Computed values

HSE run on Bi₂CaO₄ in #43, (110) surface, 8.2 Å thin film finished: E_vac − E_VBM = 4.39 eV
HISS run on In₂ScYN₄ in #11, (010) surface, 5.0 Å thin film finished: E_vac − E_VBM = 4.63 eV
DFT-LDA run on AlAg₂BO₄ in #82, (100) surface, 4.8 Å thin film finished: E_vac − E_VBM = 5.56 eV
LDA+U run on americium(III) chloride in #176, (0001) surface, 4.1 Å thin film finished: E_vac − E_VBM = 7.56 eV
HSE run on BaCdBiF in P4/nmm, (100) surface, 9.3 Å film finished: E_vac − E_VBM = 3.09 eV
r²SCAN+D4 run on GaInAg₂Se₂Te₂ in #5, (100) surface, 6.2 Å thin film (remark: doubtful: the cells may differ in a second way, such as a distortion that only some of them made, so their differences needn't come from the stated change) finished: E_vac − E_VBM = 5.52 eV
HISS run on BiYO₂I₂, bromine dopant on an iodine site (BrI) (next to 1 Bi, 4 I, 4 O and 4 Y) in a sheet, 1 in every 8 substituted (remark: doubtful) finished: E_vac − E_VBM = 7.15 eV
PBEsol+D3 run on CdAg₂SiS₂Se₂ in #42, (110) surface, 11.3 Å thin film finished: E_vac − E_VBM = 5.84 eV
HISS run on Hf2PtS3Se3 in Cm, sheet, 2 layers (remark: doubtful) finished: E_vac − E_VBM = 6.47 eV
GGA-PBEsol run on Ga2AlBAs4 in Cm, (010) surface, 3.8 Å film finished: E_vac − E_VBM = 5.38 eV
HSE run on ordered Ba₀.₅Sr₀.₅Te in #123, (110) surface, 13.6 Å thin film finished: E_vac − E_VBM = 4.82 eV
HISS+SOC run on yttrium fluoride in #165, (0001) surface, 10.4 Å thin film finished: E_vac − E_VBM = 11.23 eV
SCAN run on CdPb₃SSe₃ in #44, sheet, 2L (remark: doubtful) finished: E_vac − E_VBM = 4.67 eV
GGA-PBEsol run on Zn₂Cd₂MgSe₅ in #160, (11-20) surface, 6.2 Å thin film finished: E_vac − E_VBM = 5.70 eV
rVV10 run on Pt₃TeS₅ in #8, sheet, 2L (remark: doubtful) finished: E_vac − E_VBM = 4.94 eV
DFT-LDA run on ordered Cd₀.₂₅Hg₀.₇₅Te in #160, (11-20) surface, 9.2 Å thin film (remark: doubtful: the cells may differ in a second way, such as a distortion that only some of them made, so their differences needn't come from the stated change) finished: E_vac − E_VBM = 5.23 eV
r²SCAN+D3(BJ) run on SrAgBi in F-43m, (110) surface, 12.5 Å film finished: E_vac − E_VBM = 3.63 eV
HSE run on sodium nickel oxide in #14, (010) surface, 4.5 Å thin film finished: E_vac − E_VBM = 4.73 eV
HSE run on AlInScN₃ in #15, (010) surface, 14.0 Å thin film finished: E_vac − E_VBM = 5.09 eV
HSE run on ordered Cd₀.₂₅Zn₀.₇₅S in #160, (11-20) surface, 7.7 Å thin film finished: E_vac − E_VBM = 6.78 eV
HSE run on indium(III) telluride in #167, (10-11) surface, 9.2 Å thin film finished: E_vac − E_VBM = 5.81 eV
DFT-LDA run on Sb₆STe₈ in #8, sheet, 1-layer-thick film (remark: doubtful) finished: E_vac − E_VBM = 5.21 eV
GGA-PBEsol run on InSnI3 in C2/m, (110) surface, 4.3 Å film finished: E_vac − E_VBM = 5.63 eV
r²SCAN run on CdSr₂O₃ in #71, (100) surface, 10.6 Å thin film finished: E_vac − E_VBM = 3.66 eV